## Al2Ga3NP4 [C2]
GFN1-xTB (tight binding) results
K0: 72 GPa

## MgYSc2Cu4 [R-3m], neutral B in an interstitial position, 32-atom cell, from the pure elements
GGA-PBEsol results
formation energy: 0.65 eV

## MgLa3Al2 [P4/mmm]
r²SCAN results
average DOS within approximately ±0.4 eV of the Fermi level: 0.674 states/eV per atom

## La4Te3S [R-3m], neutral Te vacancy (site 2 of 2), 32-atom cell, from the pure elements
BEEF-vdW results
remark: doubtful: it includes the strain energy of another functional's geometry
formation energy: 3.89 eV

## InSb [P3m1]
mBJ results
theoretical largest spacing between adjacent energy levels near the Fermi level: 0.320 eV
theoretical HOMO-LUMO energy gap ΔEHL: 0.320 eV
observed: InSb (sphalerite, F-43m): band gap = 0.17 eV (300 K, direct)

## Y8Sb3Te4 [C2/m], substitutional Bi on the Sb site (site 1 of 2), 1 in 6
HSE results
remark: doubtful: it includes the strain energy of another functional's geometry
ΔE_sub: 0.69 eV

## Ni6BSn2 [Fm-3m]
MACE-MPA-0 (machine-learned potential) results
volume: 12.3 Å^3/atom

## Mn2Ga2Sn, (0001) slab, about 15 Å thick (on the ordered crystal's own axes), with Cd for the outermost Ga
GGA-PBEsol results
avg. NN distance rNN: 2.531 angstrom
thickness d from the bottommost to the topmost atom: 14.16 angstrom
substituent–host nearest-neighbor distance in the film: 2.738 angstrom

## ordered Ge0.8Si0.2 [C2/m], neutral Si-on-Ge antisite (site 3 of 4), 30-atom cell
HSE06@PBE results
theoretical largest spacing between adjacent energy levels near the Fermi level: 0.960 eV
theoretical HOMO-LUMO energy gap ΔEHL: 0.960 eV
observed: undoped Ge0.8Si0.2 (alloy, Fd-3m): band gap = 0.86 eV (single crystal)

## InAl5 [P4/mmm], neutral In-on-Al antisite (site 2 of 3), 54-atom cell
r²SCAN results
remark: doubtful
average DOS within approximately ±0.4 eV of the Fermi level: 0.366 states/eV per atom

## Cs2NiPdC4N4Br2 [I4/mmm]
r²SCAN results
K0: 34 GPa

## MnB (manganese monoboride) [Cmcm]
PBEsol+SOC results
average DOS within approximately ±0.2 eV of the Fermi level: 0.542 states/eV per atom
highest spin moment of any atom: 1.830 Bohr magnetons
largest single-atom μ_orb (magnitude): 0.013 Bohr magnetons

## Sr2CuP2O8(001) surface [C2/m], 18.8 Å film
r²SCAN+D3(BJ)-ATM results
remark: not the ground state; doubtful: it includes the strain energy of another functional's geometry
surface energy σ: 0.53 J/m^2

## Hf2Ti2GeSi7 [C2], substitutional As on the Ge site, 1 in 4
HSE results
average DOS within approximately ±0.4 eV of the Fermi level: 0.249 states/eV per atom

## C6NH6Br3 [P21/m], substitutional S on the Br site (site 1 of 3), 1 in 6
DFT-LDA results
total spin magnetic moment of the cell: 1 Bohr magnetons
highest spin moment of any atom: 0.582 Bohr magnetons

## CsCl-type PdCu, substitutional Sb on the Pd site, 1 in 16
HSE results
remark: doubtful
average DOS within approximately ±0.4 eV of the Fermi level: 0.196 states/eV per atom

## LaScBi2O6 [R3], substitutional P on the O site (site 2 of 2), 1 in 24
r²SCAN results
theoretical largest spacing between adjacent energy levels near the Fermi level: 1.642 eV
theoretical HOMO-LUMO energy gap ΔEHL: 0.749 eV

## ScRu2RhGa4 [R-3m], substitutional Ge on the Ga site (next to 6 Ga, 3 Rh, 4 Ru and 1 Sc), 1 in 16
r²SCAN results
average DOS within approximately ±0.4 eV of the Fermi level: 0.311 states/eV per atom

## SrCu3Si2(10-10) surface [P63/mmc], 3.5 Å film
vdW-DF-cx results
remark: doubtful: it includes the strain energy of another functional's geometry
surface energy σ: 1.55 J/m^2

## Y3Fe2B2N3 [I4/mmm]
PET-OMat-S (machine-learned potential) results
elastic stiffness constant C44: 104.3 GPa
Poisson's ratio (Hill): 0.236
longitudinal acoustic velocity (polycrystalline average): 7.227 km s⁻¹
aggregate shear-wave velocity VS: 4.246 km s⁻¹
Debye temperature ΘD from the average sound velocity: 608.8 K

## ordered Ba0.25Sr0.75S [Cmmm], neutral S vacancy (next to 2 Ba and 4 Sr), 48-atom cell
r²SCAN results
remark: doubtful: the moment doesn't fit the electron count, so bands are partly filled on this k-mesh
total spin magnetic moment of the cell: 0.750 Bohr magnetons
highest spin moment of any atom: 0.020 Bohr magnetons

## La5In3 [I4/mcm]
vdW-DF-C09 results
remark: doubtful: it includes the strain energy of another functional's geometry
enthalpy of formation: -0.39 eV atom⁻¹

## UReB4(010) surface [Cmmm], 13.9 Å film
GGA-PBEsol results
surface energy σ: 3.04 J/m^2

## LuTaO4 (lutetium tantalate) [P2/c], substitutional Ir on the Lu site, 1 in 4
CAM-B3LYP results
theoretical largest spacing between adjacent energy levels near the Fermi level: 6.717 eV
theoretical HOMO-LUMO energy gap ΔEHL: 6.717 eV